Simulation summary

## reaction HCHO* → CH2* + O* on Ru/Si-terminated CsCl-type RuSi(110)
RPBE//rev-vdW-DF2 results
activation barrier relative to the adsorbed reactant: 1.07 eV
transition-state level on the energy profile, with the gas-phase reactant as zero: 0.72 eV

## CHOH* → CH* + OH* on Al/Ni-terminated NiAl(110)
rev-vdW-DF2 results
remark: this method missed its lab check
activation barrier relative to the adsorbed reactant: 0.25 eV

## splitting of CHNH* into co-products CH* and NH* on the (111) face of rhodium
RPBE//rev-vdW-DF2 results
activation barrier relative to the adsorbed reactant: 1.09 eV

## the reaction CH2CHCHCH* → CHCHCHCH* + H* on Si-terminated C54-TiSi2(111)
rev-vdW-DF2 results
remark: this method missed its lab check; the surface itself rearranges
activation barrier relative to the adsorbed reactant: 0.99 eV

## reaction Co(iPr-amd)2* → Co(iPr-amd)* + iPr-amd* on Al/Co-terminated CoAl(110), iPr-amd: N,N'-diisopropylacetamidinate
RPBE//rev-vdW-DF2 results
remark: the program warned about an electronic state; the saddle has no imaginary mode on a rigid slab; may be bound too weakly, as this method favours another spin; DFT didn't follow the whole path; the reactant is unbound in this method, so this means little
activation barrier relative to the adsorbed reactant: 1.41 eV

## decomposition of adsorbed CCC(C)CCHC(C)O to adsorbed CCC(C)CCHCO and adsorbed atomic carbon on the Ru(10-11) surface
rev-vdW-DF2 results
remark: this method missed its lab check
activation barrier relative to the adsorbed reactant: 0.87 eV

## the reaction NiCp2* → Ni(cyclo[CCHCHCHCH])(Cp)* + H* on Ni/Si-terminated NiSi(111) precovered with 2.6 H per nm², 1.54 nm² cell
optB88-vdW//rev-vdW-DF2 results
remark: the same calculation in rev-vdW-DF2 missed its lab check on clean surfaces' barriers
activation barrier relative to the adsorbed reactant: 1.00 eV
TS energy shift, covered minus clean surface, gas-referenced: 0.36 eV

## NH2N(ads) → NHN(ads) + H(ads) on the Ir(211) surface
rev-vdW-DF2 results
remark: this method missed its lab check
activation barrier relative to the adsorbed reactant: 0.80 eV

## the reaction BN* → B* + N* on Al/Rh-terminated RhAl(110)
RPBE//rev-vdW-DF2 results
activation barrier relative to the adsorbed reactant: 1.83 eV

## the reaction SiI* → I* + Si* on Si-terminated tetragonal MoSi2(112)
optB88-vdW//rev-vdW-DF2 results
remark: the same calculation in rev-vdW-DF2 missed its lab check; the surface itself rearranges
activation barrier relative to the adsorbed reactant: 0.00 eV

## CH2NH2* decomposition to CH2* + NH2* on an Al-terminated γ-TiAl(110) slab
rev-vdW-DF2 results
remark: this method missed its lab check
activation barrier relative to the adsorbed reactant: 0.80 eV

## reaction TaCp(CO)4* → Ta(cyclo[CCHCHCHCH])(CO)4* + H* on Si-terminated TaSi2(10-12)
r2SCAN+rVV10//rev-vdW-DF2 results
remark: the same calculation in rev-vdW-DF2 missed its lab check; the surface itself rearranges
activation barrier relative to the adsorbed reactant: 1.07 eV
transition-state level on the energy profile, with the gas-phase reactant as zero: -0.32 eV

## ligand detachment on Al-terminated Al3Ti(110) (Al(N(CH3)3) → Al + N(CH3)3, all species adsorbed)
rev-vdW-DF2 results
remark: this method missed its lab check
activation barrier relative to the adsorbed reactant: 0.51 eV

## reaction Mo((CH3)3CN)2(N(CH3)2)2(NH3)* → Mo((CH3)3CN)2(N(CH3)2)2* + NH3* on Mo/N-terminated β-Mo2N(001)
rev-vdW-DF2 results
remark: this method missed its lab check; the program warned about an electronic state
activation barrier relative to the adsorbed reactant: 0.51 eV

## the reaction CH2CHC* → CH2* + CHC* on Co/Si-terminated CoSi(100) precovered with 15.4 Si per nm², 1.17 nm² cell
rev-vdW-DF2 results
remark: this method missed its lab check on clean surfaces' barriers; the barrier may be too high, as the path starts above the reactants' lowest state
activation barrier relative to the adsorbed reactant: 2.54 eV
TS energy shift, covered minus clean surface, gas-referenced: 0.76 eV

## SiF3N(CH3)2* → SiF2N(CH3)2* + F* on the Si-terminated CoSi2(111) surface
rev-vdW-DF2 results
remark: this method missed its lab check; the saddle is mainly another motion than the bond's breaking
activation barrier relative to the adsorbed reactant: 0.48 eV
transition-state level on the energy profile, with the gas-phase reactant as zero: -0.05 eV